Computed values

| Crystal | Case | Method | Length of the shortest bond between central Si and ligand C [Å] | Longest centre–ligand distance r_max(Si–C) [Å] | C-Si-C bond angle [deg] |
|---|---|---|---|---|---|
| gaseous SiMe2Ph | name: dimethyl(phenyl)silicon | ωB97X-D3(BJ) | 1.868 | 1.879 | 111 |